Simulation summary

DFT-PBEsol gives RuCo2Ni2Al5 in P4mm (remark: without LO-TO splitting) an ω$_{max}$(Γ) of 407 cm⁻¹.
DFT-PBEsol predicts that CsTlCu$_2$Ti$_2$Se$_6$ in #6 has a strong optical absorption onset E$_{onset}$ at 10 μm⁻¹ of 1.176 eV, a R(589 nm) of 39.65 %, a real part of the complex refractive index at 589 nm of 3.447, an extinction coefficient κ (λ = 589 nm) of 1.752, a real part of the complex refractive index at 193 nm of 1.598 and an extinction coefficient κ (λ = 193 nm) of 1.573.
r2SCAN+D3(BJ)-ATM predicts that a neutral Ga-on-Al antisite (Ga$_\text{Al}$) (site 2 of 2) in Ir$_5$GaAl$_4$ in #123 (40-atom supercell, referenced to the pure elements) has a formation energy of 1.25 eV.
DFT-PBEsol gives Sc$_4$Zr (110) in #87 (film thickness 15.2 Å) an average DOS within approximately ±0.2 eV of the Fermi level of 1.445 states/eV per atom.